DFT results

compound & symmetry & system & functional & remark & result \\
\hline
amorphous Ga-Zn oxide (Ga:Zn = 2:1) & - & Ga atom (bonded to 4 O; 3.96 Å from the defect) at interstitial H (charge -1; as H on metal; nearest metals Ga at 1.6 Å, Zn at 1.8 Å, Ga at 3.0 Å, Ga at 3.1 Å and Ga at 3.2 Å) & DFT (r2SCAN) & such values missed their lab check; a learned potential made the glass; usually not the lowest form at this charge; includes a lasting rearrangement of the glass & NQCC C_Q for Ga-71 17.8 MHz; EFG asymmetry parameter η 0.37 \\
germanium diffusion along the Σ11 (113)[1-10] symmetric tilt grain boundary in face-centered cubic copper & - & - & DFT (PBEsol) & the same calculation in r2SCAN missed its lab check & ΔE$_{seg}$ (reference: most stable solute site in bulk Cu, negative = segregation favored) -0.15 eV \\
bare β-Mo$_2$N-type tetragonal W$_2$N(001) & - & ordered monolayer of the thiol C4H10S (R-SH → RS* + ½ H2, R = butyl), grafting density 3.64 molecules/nm², 2 per simulation cell & optB88-vdW on rev-vdW-DF2 geometries & this kind of calculation missed its lab check; such changes were mostly too negative; noisy by about 0.05 eV & work function change upon coating -0.85 eV \\
T-phase (P42/nmc) ZrO$_2$ (101) film with 6 layers of metal ions and vacuum on both sides & - & orientation indexed to a 3.6 × 3.6 × 5.2 Å cell, clean slab, 1 substitutional Ce at Zr sites in each 45 Å² lateral cell, dopants in the middle of the slab & one-shot HSE06 on r2SCAN+rVV10 orbitals and geometries & not checked against measurements; the k-mesh can miss a band edge & IP (average of both sides) 7.88 eV; electron affinity referenced to the mean vacuum level of the two surfaces 3.24 eV; calculated bandgap (counting any surface states) 4.7 eV \\
pre-reactive complex for the protonolysis reaction WO(CH$_3$O)$_2$F$_2$ + CH$_3$OH → WO(CH$_3$O)$_3$F + HF in the gas phase & - & multiplicity = 1 & PW6B95-D3(BJ)//ωB97X-D3(BJ) & not checked against measurements & H − H(separated reactants) at 298 K -64.3 kJ/mol \\
clean In$_{0.5}$Ga$_{0.5}$As(110) & - & surface In atom (bonded to 3 As, and to Cl of the adsorbate; 0.3 Å below the adsorbate-free surface's top heavy atom) beside reacted Cl2 (split into Cl (on In) and Cl (on As)), adsorbed at an areal density of 0.69/nm² & PBEsol ΔSCF on r2SCAN+rVV10 geometries & its lab check passed, but had no case like this; the alloy is an ordered stand-in; other products may be lower & binding energy offset of the indium 3d5/2 photoemission peak from the substrate's own peak 0.12 eV \\
monoclinic HfO2 & P21/c & W on Hf's site next to a vacancy of O, on the O site with 4 Hf neighbours at a mean 2.20 Å, net spin 1 μB at charge +1 and 2 μB at charge 0 & HISS & such values missed their lab check & vertical PL energy, conduction band electron captured by the defect at q = +1 1.43 eV; Franck-Condon photoionization energy for electron release from charge 0 3.23 eV \\
am-Al$_2$O$_3$ with a surface OH concentration of 7.2 per nm² & - & N atom (bonded to 2 H and C, and to Al of the surface) of intact adsorbed EtNH2, adsorbed at an areal density of 0.90/nm² & r2SCAN on r2SCAN+rVV10 geometries & one small patch, and a learned potential made the glass; the surface is metastable, as it has a lower form & N Bader charge (ground state) -1.30 e; q$_{Bader}$(N) with the core hole (hole charge included) -1.27 e; gain in QTAIM electron population of the adsorbate due to the core hole (exaggerates the charge transfer) 0.11 \\
otherwise uncovered (11-20) surface of InN & - & reaction OH* → O* + H* (decomposition of an adsorbed fragment; the group's H moves to a surface N atom that is three or more bonds from its site, and its O atom bonds to a surface In atom that is two bonds from its site) at two bonded surface atoms (In-OH and N-H), 1.40 nm² surface cell & rev-vdW-DF2//r2SCAN+rVV10 & r2SCAN+rVV10 missed its lab check on barriers; the reference surface relaxed to a lower form & activation barrier 0.71 eV; activation energy for the back reaction 0.22 eV \\
clean TiC(100) with adsorbed WF$_6$ & - & intact molecule, surface coverage 0.82 nm^-2 & r2SCAN+rVV10 & at best metastable, as a reacted form is lower in r2SCAN+rVV10 & net charge of the adsorbed species by Bader partitioning -0.92 e; Φ(with adsorbate) − Φ(without adsorbate) 1.23 eV \\
the reactant complex of the gas-phase abstraction Ni(Me-amd)2 + OH → Ni(CH3NC(CH3)NCH2)(Me-amd) + H2O & - & doublet; Me-amd: N,N'-dimethylacetamidinate & PBE0-D3(BJ)//ωB97X-D3(BJ) & not checked against measurements & H − H(separated reactants) at 298 K -156.4 kJ/mol \\
aqueous [Hf(C2H4NO2)(OH)2(H2O)3]⁺ & - & pentagonal bipyramidal, singlet, ligand bound by 1 amine N and 1 carboxyl O; ligand, in any protonation state: glycinate & B3LYP-D4/C-PCM with 12 explicit outer waters & - & mean Hf–O_carboxyl distance 2.155 Å; average Hf–N(amine) bond length 2.376 Å; d$_{avg}$(Hf–OH) 2.053 Å; mean Hf–O(water) bond distance 2.243 Å; number of solute–H···OH₂ hydrogen bonds to the outer waters 6; no. of H-bonds accepted from outer H₂O 4 \\